Ni3Sn2Sb (#63) / r2SCAN / mass per unit volume: 8.71 g/cm3 / formation energy ΔEcp relative to the most competing phases: -3 meV per atom / cohesion energy: 4.05 eV atom⁻¹ / N(EF): 0.47 per eV per atom